Simulation summary

Compound; Space group; Case; Functional; Result
AlB2-type HfB2; -; start: PBEsol; G0W0 from PBEsol; "excited-electron lifetime at 2 eV from one-shot GW on top of PBEsol 28.8 fs; electron IMFP at 2 eV from PBEsol-based G0W0 25.8 nm; electron IMFP at 5 eV from PBEsol-based G0W0 3.6 nm"
Fe8NiRh3; P4/mmm; start: PBEsol; G0W0 from PBEsol; "excited-electron lifetime at 2 eV from one-shot GW on top of PBEsol 2.4 fs; electron IMFP at 2 eV from PBEsol-based G0W0 0.9 nm; G0W0/PBEsol hot-hole lifetime at 2 eV 3.4 fs; inelastic mean free path λh for holes at 2 eV from one-shot GW with a PBEsol starting point 0.5 nm; electron IMFP at 5 eV from PBEsol-based G0W0 1.2 nm; ratio of majority-spin to minority-spin electron inelastic mean free paths at 2 eV (G0W0 on PBEsol) 30.3"
Mn2Si; P-62m; start: PBEsol; G0W0 from PBEsol; "excited-electron lifetime at 2 eV from one-shot GW on top of PBEsol 3.1 fs; electron IMFP at 2 eV from PBEsol-based G0W0 0.4 nm; G0W0/PBEsol hot-hole lifetime at 2 eV 2.5 fs; inelastic mean free path λh for holes at 2 eV from one-shot GW with a PBEsol starting point 0.3 nm; electron IMFP at 5 eV from PBEsol-based G0W0 0.5 nm; ratio of majority-spin to minority-spin electron inelastic mean free paths at 2 eV (G0W0 on PBEsol) 13.8"
Cu2BN; P-3m1; start: PBEsol; G0W0 from PBEsol; "excited-electron lifetime at 2 eV from one-shot GW on top of PBEsol 10.6 fs; electron IMFP at 2 eV from PBEsol-based G0W0 9.4 nm; G0W0/PBEsol hot-hole lifetime at 2 eV 16.3 fs; inelastic mean free path λh for holes at 2 eV from one-shot GW with a PBEsol starting point 2.2 nm; electron IMFP at 5 eV from PBEsol-based G0W0 2.4 nm"
Lu2CO; P4/mmm; start: PBEsol; G0W0 from PBEsol; "excited-electron lifetime at 2 eV from one-shot GW on top of PBEsol 9.6 fs; electron IMFP at 2 eV from PBEsol-based G0W0 7.0 nm; G0W0/PBEsol hot-hole lifetime at 2 eV 5.6 fs; inelastic mean free path λh for holes at 2 eV from one-shot GW with a PBEsol starting point 2.5 nm; electron IMFP at 5 eV from PBEsol-based G0W0 1.4 nm"
Mn3CoPd2; P-3m1; -; G0W0 from PBEsol; "excited-electron lifetime at 2 eV from one-shot GW on top of PBEsol 3.7 fs; electron IMFP at 2 eV from PBEsol-based G0W0 1.4 nm; electron IMFP at 5 eV from PBEsol-based G0W0 0.8 nm; G0W0/PBEsol hot-hole lifetime at 2 eV 3.9 fs; inelastic mean free path λh for holes at 2 eV from one-shot GW with a PBEsol starting point 0.7 nm; ratio of majority-spin to minority-spin electron inelastic mean free paths at 2 eV (G0W0 on PBEsol) 17.2"
Fe5CoB2; I-4m2; start: PBEsol; G0W0 from PBEsol; "excited-electron lifetime at 2 eV from one-shot GW on top of PBEsol 3.0 fs; electron IMFP at 2 eV from PBEsol-based G0W0 0.8 nm; G0W0/PBEsol hot-hole lifetime at 2 eV 4.5 fs; inelastic mean free path λh for holes at 2 eV from one-shot GW with a PBEsol starting point 0.5 nm; electron IMFP at 5 eV from PBEsol-based G0W0 0.6 nm; ratio of majority-spin to minority-spin electron inelastic mean free paths at 2 eV (G0W0 on PBEsol) 12.1"
Sc3Se2S2; C2/m; start: PBEsol; G0W0 from PBEsol; "excited-electron lifetime at 2 eV from one-shot GW on top of PBEsol 1.9 fs; electron IMFP at 2 eV from PBEsol-based G0W0 0.3 nm; G0W0/PBEsol hot-hole lifetime at 2 eV 17.9 fs; inelastic mean free path λh for holes at 2 eV from one-shot GW with a PBEsol starting point 5.6 nm; electron IMFP at 5 eV from PBEsol-based G0W0 0.9 nm"
MnCo3; I4/mmm; start: PBEsol; G0W0 from PBEsol; "excited-electron lifetime at 2 eV from one-shot GW on top of PBEsol 3.4 fs; electron IMFP at 2 eV from PBEsol-based G0W0 0.9 nm; G0W0/PBEsol hot-hole lifetime at 2 eV 2.8 fs; inelastic mean free path λh for holes at 2 eV from one-shot GW with a PBEsol starting point 0.4 nm; electron IMFP at 5 eV from PBEsol-based G0W0 1.1 nm; ratio of majority-spin to minority-spin electron inelastic mean free paths at 2 eV (G0W0 on PBEsol) 34.2"
LiHf3N4; Pm-3m; start: PBEsol; G0W0 from PBEsol; "excited-electron lifetime at 2 eV from one-shot GW on top of PBEsol 7.5 fs; electron IMFP at 2 eV from PBEsol-based G0W0 7.6 nm; G0W0/PBEsol hot-hole lifetime at 2 eV 11.0 fs; inelastic mean free path λh for holes at 2 eV from one-shot GW with a PBEsol starting point 4.5 nm; electron IMFP at 5 eV from PBEsol-based G0W0 1.5 nm"
NaMnTe2; R-3m; -; G0W0 from PBEsol; "excited-electron lifetime at 2 eV from one-shot GW on top of PBEsol 2.1 fs; electron IMFP at 2 eV from PBEsol-based G0W0 0.5 nm; electron IMFP at 5 eV from PBEsol-based G0W0 1.1 nm; G0W0/PBEsol hot-hole lifetime at 2 eV 2.9 fs; inelastic mean free path λh for holes at 2 eV from one-shot GW with a PBEsol starting point 0.9 nm; ratio of majority-spin to minority-spin electron inelastic mean free paths at 2 eV (G0W0 on PBEsol) 19.4"
TaF3; Pm-3m; start: PBEsol; G0W0 from PBEsol; "excited-electron lifetime at 2 eV from one-shot GW on top of PBEsol 1.4 fs; electron IMFP at 2 eV from PBEsol-based G0W0 0.6 nm; electron IMFP at 5 eV from PBEsol-based G0W0 0.2 nm"
Fe3Co3Ni2; P4mm; start: PBEsol; G0W0 from PBEsol; "excited-electron lifetime at 2 eV from one-shot GW on top of PBEsol 3.2 fs; electron IMFP at 2 eV from PBEsol-based G0W0 2.1 nm; G0W0/PBEsol hot-hole lifetime at 2 eV 3.1 fs; inelastic mean free path λh for holes at 2 eV from one-shot GW with a PBEsol starting point 0.5 nm; electron IMFP at 5 eV from PBEsol-based G0W0 1.4 nm; ratio of majority-spin to minority-spin electron inelastic mean free paths at 2 eV (G0W0 on PBEsol) 15.0"